A two-dimensional crystal of SnO (tin(II) oxide) (#31) (2-layer-thick film) was studied in DFT-LDA, where its IP equals 5.42 eV. When SnO (P4/nmm) is measured, the ionisation energy is 4.65 eV (film, p-type, measured in air, photoelectron spectroscopy in air).

Al3In3P4As2 (#8) was studied in GGA-PBE, where its volume equals 24.5 Å^3/atom.

A (11-20) slab of tantalum niobium nitride (TaNbN) (#156) (4.6 Å thick film) was studied in PW91, where its vacuum work function equals 3.06 eV.

The (001) surface of orthorhombic PtSi (Pnma) (9.0 Å film) was studied in WC, where its density of states N(E) averaged over approximately E_F ± 0.2 eV equals 0.409 states/eV per atom.

Within DFT-LDA, the (11-20) surface of alpha-AgGaO2 (R-3m) (7.5 Å film) (remark: doubtful: it includes the strain energy of another functional's geometry) is found to have a surface formation energy of 1.29 J m-2.

an orthorhombic molybdenum hemicarbide(001) slab (5.2 Å thick film) was studied in GGA-PBE, where its vacuum work function equals 4.15 eV. Experimentally, Mo2C (phase not stated) has a work function of 4.74 eV.

Within GGA-PBE, a (0001) surface slab of Pt2Ga3 intermetallic (ca. 10 Å thick, outermost gallium exchanged for germanium) is found to have a density of states N(E) averaged over approximately E_F ± 0.2 eV of 0.519 states/eV per atom.

SiSn (#51) was studied in PET-MAD-S 1.6 (machine-learned potential), where its volume equals 27.0 Å^3/atom.